Computed values

cubic C4VZr3 (Pm-3m); WC; density of states within about 0.2 eV of the Fermi level 0.351 states/eV per atom
monoclinic Ge4Ni3Pd (Pm), +4.5% shear deformation between [001] and [010]; DFT (PBE); density of states within about 0.2 eV of the Fermi level 0.359 states/eV per atom; energy relative to the unstrained cell 5.590 meV/atom; shear stress 2.635 GPa
hexagonal CIn2SV (P-6m2); RPBE; density of states within about 0.2 eV of the Fermi level 0.617 states/eV per atom; spin polarisation near the Fermi level 49.49 %; largest spin moment on one atom 0.773 μB
face-centered cubic niobium; WC (remark: doubtful); density of states within about 0.2 eV of the Fermi level 1.538 states/eV per atom
orthorhombic MoTa2 (Fmmm); r2SCAN meta-GGA; density of states within about 0.2 eV of the Fermi level 0.831 states/eV per atom; mean Fermi velocity 6.003 10⁵ m/s
hexagonal BaSb2 (P6/mmm); DFT (PBEsol); density of states within about 0.2 eV of the Fermi level 0.561 states/eV per atom; mean Fermi velocity 5.224 10⁵ m/s
orthorhombic B4Cr3Tl (Pmmm); DFT (PBEsol); density of states within about 0.2 eV of the Fermi level 0.638 states/eV per atom; spin polarisation near the Fermi level 0.33 %; largest spin moment on one atom 0.323 μB
trigonal PtSeTe (P3m1), at 2 GPa; PBE+D3(BJ); density of states within about 0.2 eV of the Fermi level 0.336 states/eV per atom; mean Fermi velocity 5.323 10⁵ m/s
rhombohedral CoNi6Pt (R-3m); DFT (PBEsol); density of states within about 0.2 eV of the Fermi level 1.584 states/eV per atom; spin polarisation near the Fermi level -62.18 %; largest spin moment on one atom 1.937 μB
Sn3Ge2 (P4/mbm); revTPSS; density of states within about 0.2 eV of the Fermi level 0.477 states/eV per atom
tetragonal LaLiSb2 (P4/nmm), biaxially strained by -2.25% in the (001) plane; DFT (PBEsol) (remark: doubtful); density of states within about 0.2 eV of the Fermi level 0.148 states/eV per atom
Ru4Co (R-3m); DFT (PBEsol); density of states within about 0.2 eV of the Fermi level 1.300 states/eV per atom; spin polarisation near the Fermi level -6.22 %; largest spin moment on one atom 1.394 μB
Li2TaNbS6 (P4/m), at 6 GPa; r2SCAN meta-GGA; density of states within about 0.2 eV of the Fermi level 0.162 states/eV per atom
CIY, two-dimensional (2D) nanosheet, under an in-plane biaxial strain of +1.2%; DFT (PBE); density of states within about 0.2 eV of the Fermi level 0.303 states/eV per atom; energy relative to the unstrained cell 1.777 meV/atom; mean in-plane stress, positive in tension 1.064 N/m
AuBi2Sb2 (Aea2); PBEsol+D3(BJ); density of states within about 0.2 eV of the Fermi level 0.421 states/eV per atom
ScHfCu2 (P4/mmm), +1% uniaxial strain along [100]; DFT-LDA; density of states within about 0.2 eV of the Fermi level 1.056 states/eV per atom; energy relative to the unstrained cell 0.175 meV/atom; uniaxial stress, positive in tension 0.466 GPa
cubic BiKNbO6Sr (F-43m); r2SCAN meta-GGA; density of states within about 0.2 eV of the Fermi level 0.170 states/eV per atom
cubic trinickel aluminide (Ni3Al) (Fm-3m), at 12 GPa; DFT (PBEsol); density of states within about 0.2 eV of the Fermi level 0.666 states/eV per atom; mean Fermi velocity 3.235 10⁵ m/s
tantalum disulfide (TaS2), two-dimensional (2D) nanosheet, in the unit cell of TaSe2; DFT (PBEsol); density of states within about 0.2 eV of the Fermi level 0.576 states/eV per atom
MnFe3 (Pm-3m); r2SCAN meta-GGA (remark: doubtful); density of states within about 0.2 eV of the Fermi level 1.475 states/eV per atom; mean Fermi velocity 2.918 10⁵ m/s
cubic CuMg (Pm-3m); r2SCAN+D3(BJ); density of states within about 0.2 eV of the Fermi level 0.273 states/eV per atom; mean Fermi velocity 12.07 10⁵ m/s
Li2Zn (R3m); rev-vdW-DF2; density of states within about 0.2 eV of the Fermi level 0.400 states/eV per atom; mean Fermi velocity 8.060 10⁵ m/s
tetragonal AlPtRuTi (P4mm); TPSS; density of states within about 0.2 eV of the Fermi level 0.510 states/eV per atom; mean Fermi velocity 3.371 10⁵ m/s
LiCa2GaO4 (P4/mmm); PBE+rVV10L; density of states within about 0.2 eV of the Fermi level 0.194 states/eV per atom
monoclinic GeNi2Si (P21/m), biaxially strained by -1.6% in the (100) plane; RPBE; density of states within about 0.2 eV of the Fermi level 0.319 states/eV per atom; mean in-plane stress, positive in tension -2.390 GPa
TiAl3-type Pd3V, biaxially strained by +2.4% in the (001) plane; DFT (PBEsol); density of states within about 0.2 eV of the Fermi level 0.844 states/eV per atom; mean Fermi velocity 2.803 10⁵ m/s; spin polarisation near the Fermi level 25.97 %; largest spin moment on one atom 0.408 μB; energy relative to the unstrained cell 13.09 meV/atom; mean in-plane stress, positive in tension 6.016 GPa
epsilon-tantalum nitride (P-62m); vdW-DF-cx; density of states within about 0.2 eV of the Fermi level 0.096 states/eV per atom
orthorhombic AgAlOSe (Pmm2), at 2 GPa; PBE+D3(BJ); density of states within about 0.2 eV of the Fermi level 0.319 states/eV per atom; mean Fermi velocity 4.833 10⁵ m/s
tetragonal CSi3 (P-4m2), biaxially strained by +3.6% in the (001) plane; r2SCAN meta-GGA; density of states within about 0.2 eV of the Fermi level 0.050 states/eV per atom; energy relative to the unstrained cell 28.11 meV/atom; mean in-plane stress, positive in tension 8.237 GPa
B2 RuTi, under uniaxial strain of +1.2% in the [110] direction; r2SCAN meta-GGA; density of states within about 0.2 eV of the Fermi level 0.223 states/eV per atom; mean Fermi velocity 7.412 10⁵ m/s; energy relative to the unstrained cell 1.576 meV/atom; uniaxial stress, positive in tension 3.179 GPa
cubic lanthanum hexaboride (LaB6) (Pm-3m), +1.5% strain along [001], no Poisson relaxation; DFT (PBEsol); density of states within about 0.2 eV of the Fermi level 0.129 states/eV per atom; energy relative to the unstrained cell 3.347 meV/atom; uniaxial stress, positive in tension 7.004 GPa
monoclinic CrMoSi2 (P21), under biaxial strain of -2.4% in the (001) plane, other dimensions fixed; r2SCAN meta-GGA; density of states within about 0.2 eV of the Fermi level 0.521 states/eV per atom; spin polarisation near the Fermi level 14.79 %